{"formula": "Ni3Sn4", "sg": "C2/m", "case": "J ∥ [010] on (001), single crystal, Fuchs-Sondheimer-type diffuse surfaces with p = 0", "xc": "r2SCAN + a Boltzmann size-effect model", "remark": "not checked against measurements; its bulk resistivity comes from a calculation that missed its lab check", "electrical resistivity as a 5 nm thin film at 295 K [micro-ohm cm]": 18.3, "electrical resistivity as a 10 nm thin film at 295 K [micro-ohm cm]": 13.8, "electrical resistivity as a 20 nm thin film at 295 K [micro-ohm cm]": 11.4}